Calculated properties

first activated complex in the rupture of the Mo-O bond of the MoO3 model cluster MoO2(OH)-OMoO2OH by the F⁻ anion in aqueous medium, no further explicit waters, etchant at 1 mol/L, a path on which the metal first binds the new group; at this point: Mo-F forms and H transfer | ωB97M-V/SMD//B3LYP-D4 | Wiberg index of the scissile Mo–O bond to the leaving group 0.73 | intrinsic atomic orbital partial charge on the central molybdenum atom 1.93 e | IAO charge q(O) of the leaving atom -0.82 e | forming-bond Mo–F Wiberg index 0.14